O-terminated TiN(111) with 1 ML O on the sites of the next N layer and H on 1/3 of the O atoms, tricarbonyl(2,3-dimethylbutadiene)ruthenium adsorbed, slab cell with a surface area of 0.93 nm² | optB88-vdW//r2SCAN+rVV10 (remark: not checked against measurements) | energy of molecular adsorption, with negative values meaning bound: -0.95 eV
amorphous HfO2 with 6.7 OH per nm², bis(cyclopentadienyl)dihydridomolybdenum adsorbed, 1.19 nm² cell | optB88-vdW//r2SCAN+rVV10 (remark: not checked against measurements; one patch of a glass that a learned potential made) | energy of molecular adsorption, with negative values meaning bound: -1.42 eV